Within RPA@r2SCAN, SnRhIrTi (I-4m2) is found to have an enthalpy of mixing ΔH_mix from the I4/mmm end members TiRh2Sn and TiIr2Sn of -12.55 meV per atom.